Formula	Case	Method	Remark	Onset of the O K-edge absorption (where the cross-section reaches 0.25 Mb) [eV]	Centroid of the O K-edge absorption (over 528 to 548 eV) [eV]	Peak energy of the O K-edge absorption (1st of 3 peaks) [eV]	Peak energy of the O K-edge absorption (2nd of 3 peaks) [eV]	Peak energy of the O K-edge absorption (3rd of 3 peaks) [eV]
InGaZnO4 with an amorphous structure	O atom (neighbours Ga at 1.82 Å (which has 4 O), Zn at 1.91 Å (4 O), In at 2.27 Å (6 O); 1.47 Å from the defect) at an O vacancy (charge +2; the missing O was bonded to 1 In and 2 Ga; nearest metals Ga at 1.9 Å, Ga at 2.2 Å, In at 2.3 Å, Zn at 2.8 Å and Zn at 2.9 Å), broadened by 1 eV, energy scale aligned to the experimental peak of ZnO	r2SCAN with half a core hole	such values missed their lab check; a learned potential made the glass	531.75	538.60	534.4	537.2	540.8